HSE06 on r²SCAN geometries run on InGaZnO4 (amorphous, quench rate = 270 K/ps), O atom (bonded to 1 In, 2 Ga and 1 Zn; to 1 In and 2 Ga without the defect; 3.03 Å from the defect) at an O vacancy (charge 0; the missing O was bonded to 1 In and 2 Ga; nearest metals Ga at 1.4 Å, Ga at 1.5 Å, In at 2.3 Å, In at 3.3 Å and In at 3.7 Å) (remark: such values missed their lab check; a learned potential made the glass; includes a lasting rearrangement of the glass) finished: ¹⁷O C_Q = 3.27 MHz
PBEsol ΔSCF on r²SCAN+rVV10 geometries run on α-cristobalite SiO2(101) with 4.9 single silanols per nm², N atom (in C6H18N3Zr; bonded to 2 C and Zr; one of 3 alike) of the adsorbed product of the step O-H* + Zr(NMe2)4 → O-Zr(NMe2)3* + HNMe2, coverage 0.61 per nm² (remark: not checked against measurements; the product may have lower forms) finished: ΔE_b(N 1s) vs. gas-phase Zr[N(CH3)2]4 (N bonded to 2 C and Zr) = 0.29 eV